DFT results

- monoclinic SrN6 [P21/m], in the BaN6 lattice: HSE06 theoretical band-gap energy 5.26 eV
- tetragonal Cs2KSnOF5 [I4mm], uniaxially strained by -1.6% along [110]: HSE12 theoretical lowest direct bandgap 5.239 eV
- trigonal CuAuAgSn2 [P3m1]: LDA density of states within about 0.2 eV of the Fermi energy 0.419 states/eV per atom
- NbPt2Ni [I4/mmm]: HSE06 C13 209.7 GPa, C33 399.9 GPa, C44 142.9 GPa, Poisson's ratio (Voigt–Reuss–Hill average) 0.307, polycrystalline P-wave velocity 5.234 km s⁻¹, polycrystalline shear wave velocity 2.763 km s⁻¹
- Hf4CrC2N3 [I4mm], on the lattice of Ti4CrC2N3: PBEsol net spin moment 0.08 μB per atom
- orthorhombic MgIn2SnAs4 [Aem2]: SCAN (remark: doubtful: it includes the strain energy of another functional's geometry) formation enthalpy -0.34 eV atom⁻¹
- MgCdSTe [R3m]: r2SCAN cell length a 4.335 angstrom, c 42.71 angstrom, theoretical density 4.249 g/cc, mean nearest-neighbour distance 2.581 angstrom
- La3CuTiS7 [P63]: r2SCAN C33 81.11 GPa, C44 30.79 GPa, Poisson's ratio (Voigt–Reuss–Hill average) 0.300, polycrystalline P-wave velocity 4.781 km s⁻¹, polycrystalline shear wave velocity 2.557 km s⁻¹, Debye temperature ΘD from the average sound velocity 298.5 K
- trigonal Pd4CuIn5 [P3m1], biaxial ε∥ = -1%, (0001) plane: PBEsol theoretical band-gap energy 0.00 eV
- monoclinic Ba5Mg [C2/m]: HISS V/N 59.9 A^3/atom
- trigonal Sc2MnRh3 [P-3m1]: rVV10+SOC density of states within about 0.2 eV of the Fermi energy 0.293 states/eV per atom, max. atomic spin moment ms 3.692 μB, maximum absolute local orbital moment 0.022 μB
- trigonal InSnCrCl6 [P3]: TASK max. atomic spin moment ms 2.958 μB
- SrZrTeO6 [P312]: HLE17 conduction-band effective mass 0.82 m_0
- FeCo4Pd [P6/mmm]: HSE06 theoretical band-gap energy 0.00 eV
- rhombohedral LiBi2NbO6 [R3], R3 ordered phase, 71% dissimilar pairs: PBEsol (remark: doubtful: a label or description may not fit the structure that was computed) cell length a 5.665 angstrom, c 14.19 angstrom, theoretical density 7.757 g/cc, mean nearest-neighbour distance 2.055 angstrom
- orthorhombic Zr3NbTi2Ge4 [Amm2], biaxial ε∥ = +1.6%, (100) plane: r2SCAN theoretical band-gap energy 0.00 eV
- tetragonal Rb2SbSeCl5 [I4mm], sheared by +3.38% between the [110] and [001] axes: PET-OMAD-S+D3(BJ) (machine-learned potential) ΔE vs. the undeformed cell 1.265 meV atom⁻¹, shear stress σs 0.428 GPa
- Hf2ZrPd4Ge2Si2 [Immm], on the lattice of Hf2ZrNi4Ge2Si2: PET-OMat-S (machine-learned potential) bulk elastic modulus 286 GPa
- tetragonal TaPd9Ga2 [I4/mmm], I4/mmm ordered phase, 67% dissimilar pairs: r2SCAN theoretical density 11.91 g/cc, mean nearest-neighbour distance 2.724 angstrom, cell length a 5.520 angstrom, c 23.39 angstrom
- CdZn7Te8 [R3m]: r2SCAN conduction-band effective mass 0.11 m_0
- cubic Ca6In2O [Fm-3m], biaxial ε∥ = +2%, (110) plane: r2SCAN+D3(BJ)-ATM V/N 27.7 A^3/atom
- trigonal Mg6SeS2Te3 [P31m], biaxial ε∥ = +0.5%, (0001) plane: TASK (remark: doubtful) directional harmonic mean hole mass ⟨1/mh*⟩⁻¹ 0.597 m_0
- BiSe2 [R-3m]: HSE06+D3(BJ) theoretical band-gap energy 0.00 eV
- monoclinic Nb2Sn3Se10 [C2/m]: r2SCAN+rVV10 theoretical density 5.744 g/cc, mean nearest-neighbour distance 2.603 angstrom, cell length a 33.89 angstrom, lattice constant b 3.721 angstrom, c 6.105 angstrom, interaxial angle β in the conventional cell 90.14 degrees